According to LDA, Pt<sub>2</sub>Fe<sub>3</sub> [P-3m1] has a density of states within about 0.2 eV of the Fermi level of 1.156 states/eV per atom, a spin polarisation near the Fermi level of -79.35 % and a largest spin moment on one atom of 2.923 μB.

According to PET-OMAD-S+D3(BJ) (machine-learned potential), GaTlF<sub>6</sub> [R-3] (under biaxial strain of +3% in the (0001) plane) has an energy relative to the unstrained cell of 2.360 meV/atom and a mean in-plane stress, positive in tension of 0.896 GPa.